DFT results

Cu$_{2}$NaO$_{2}$ (No. 62) by r²SCAN+U => mean Bader basin volume (Na) 7.8 Å³, mean Bader basin volume (Cu) 12.9 Å³, mean Bader basin volume (O) 12.8 Å³
AuNp(PO4)2 (P-1) by r²SCAN+U => mean Bader basin volume (Au) 32.5 Å³, mean Bader basin volume (Np) 15.4 Å³, mean Bader basin volume (P) 2.9 Å³, mean Bader basin volume (O) 16.9 Å³
Zr$_{2}$AgS$_{4}$ (No. 227) by DFT (r2SCAN) => mean Bader basin volume (Ag) 21.7 Å³, mean Bader basin volume (Zr) 13.1 Å³, mean Bader basin volume (S) 26.6 Å³
V$_{9}$O$_{22}$ (No. 4) by r²SCAN+U => mean Bader basin volume (V) 6.9 Å³, mean Bader basin volume (O) 13.9 Å³
Bi$_{2}$CuY (No. 129) by r²SCAN+rVV10 => mean Bader basin volume (Y) 17.0 Å³, mean Bader basin volume (Cu) 16.2 Å³, mean Bader basin volume (Bi) 31.9 Å³
Li$_{3}$MnVP$_{4}$O$_{14}$ (No. 1) by r²SCAN+U => mean Bader basin volume (Li) 3.4 Å³, mean Bader basin volume (Mn) 10.1 Å³, mean Bader basin volume (V) 8.0 Å³, mean Bader basin volume (P) 2.8 Å³, mean Bader basin volume (O) 16.3 Å³
AgCaSb (No. 186) by r²SCAN+rVV10 => mean Bader basin volume (Ca) 14.3 Å³, mean Bader basin volume (Ag) 24.0 Å³, mean Bader basin volume (Sb) 35.3 Å³
CaXe$_{4}$F$_{20}$As$_{2}$ (No. 4) by r²SCAN+rVV10 => mean Bader basin volume (Ca) 11.2 Å³, mean Bader basin volume (As) 5.0 Å³, mean Bader basin volume (Xe) 31.8 Å³, mean Bader basin volume (F) 15.0 Å³
BiCu$_{3}$ (No. 221) by DFT (r2SCAN) => mean Bader basin volume (Cu) 13.6 Å³, mean Bader basin volume (Bi) 21.8 Å³
Sc$_{5}$SbTe$_{5}$ (No. 12) by r²SCAN+rVV10 => mean Bader basin volume (Sc) 12.1 Å³, mean Bader basin volume (Sb) 38.0 Å³, mean Bader basin volume (Te) 39.7 Å³
VTl$_{3}$Se$_{4}$ (No. 217) by r²SCAN+rVV10 => mean Bader basin volume (Tl) 29.4 Å³, mean Bader basin volume (V) 10.8 Å³, mean Bader basin volume (Se) 33.0 Å³
Cu$_{2}$Sr$_{4}$O$_{7}$ (No. 14) by DFT (r2SCAN) => mean Bader basin volume (Sr) 16.3 Å³, mean Bader basin volume (Cu) 9.4 Å³, mean Bader basin volume (O) 13.7 Å³
Ni$_{9}$VSb$_{2}$ (No. 123) by DFT (r2SCAN) => mean Bader basin volume (V) 9.2 Å³, mean Bader basin volume (Ni) 11.4 Å³, mean Bader basin volume (Sb) 16.4 Å³
GaAg$_{2}$SbS$_{4}$ (No. 31) by DFT (r2SCAN) => mean Bader basin volume (Ag) 21.7 Å³, mean Bader basin volume (Ga) 12.6 Å³, mean Bader basin volume (Sb) 24.1 Å³, mean Bader basin volume (S) 26.3 Å³
Mo$_{4}$V$_{3}$Nb (No. 123) by DFT (r2SCAN) => mean Bader basin volume (Nb) 14.4 Å³, mean Bader basin volume (V) 11.0 Å³, mean Bader basin volume (Mo) 18.0 Å³
NiMn3Cr8S16 (R3m) by DFT (r2SCAN) => mean Bader basin volume (Ni) 13.7 Å³, mean Bader basin volume (Mn) 13.7 Å³, mean Bader basin volume (Cr) 9.7 Å³, mean Bader basin volume (S) 23.4 Å³